Simulation summary

* In vacancy near the interface of Al2O3 on cation-terminated In0.5Ga0.5As(001), 9.3 Å into the In0.5Ga0.5As from interface 2, the lower cation-terminated (001) face of In0.5Ga0.5As against Al2O3, at a site bonded to 4 As: HISS (remark: one site in one model; one charge is only metastable; the defect moves or rebonds away from this site; not converged with the cell's size; the same calculation in HSE06 missed its lab check) transition level above valence band of In0.5Ga0.5As (+1/0) 0.93 eV